First-principles data

- GaAl2N3 (space group P-3m1), (11-20) face, 4.4 Å thick film: PBEsol surface energy σ 3.1 J m⁻²
- ordered Sc0.6In0.4N (space group I4/mmm), (110) face, 6.8 Å thick film: SevenNet-l3i5 (machine-learned potential) surface energy σ 0.9 J m⁻²